DFT results

compound, system, functional, result
first transition state in the aqueous cleavage of the Si-O bond of SiH3-OSiH3 (a cluster model of hydrogen silsesquioxane) by HF with H3O⁺, "3 further explicit waters, etchant at 1 mol/L, its parts already together, associative path; at this point: Si-F forms and 2 H transfers", B3LYP-D4/C-PCM, Si-O bond distance (bond to the leaving group) 1.770 Å; imaginary frequency magnitude 177 cm^-1; d(Si–F) of the forming bond 2.081 Å; angle of the bond being formed to the leaving-group bond 180 deg
third intermediate in the aqueous cleavage of the Si-O bond of Si(OH)2F-OSiH3 (a cluster model of SiO2) by water, "3 further explicit waters, in pure water, associative path; at this point: adduct", B3LYP-D4/C-PCM, Si-O bond distance (bond to the leaving group) 1.879 Å
the second intermediate in the aqueous cleavage of the Si-O bond of SiF3-OSi(OH)3 (a cluster model of SiO2) by H2PO4⁻, "3 further explicit waters, etchant at 1 mol/L, associative path; at this point: adduct", B3LYP-D4/C-PCM, Si-O bond distance (bond to the leaving group) 1.715 Å
the second transition state in the aqueous cleavage of the Si-O bond of SiF3-OSi(NH2)3 (a cluster model of silicon oxynitride) by acid hydrolysis with H3O⁺, "3 further explicit waters, etchant at 1 mol/L, associative path; at this point: H transfer", B3LYP-D4/C-PCM, Si-O bond distance (bond to the leaving group) 1.654 Å; imaginary frequency magnitude 459 cm^-1